interface of GaN with InₓGa₁₋ₓN (x = 0.125), pseudomorphic on GaN(101̄0) / HSE06 + SOC / conduction band step from GaN to In₀.₁₂₅Ga₀.₈₇₅N -0.308 eV / theoretical bandgap of GaN 3.222 eV / theoretical bandgap of In₀.₁₂₅Ga₀.₈₇₅N 2.769 eV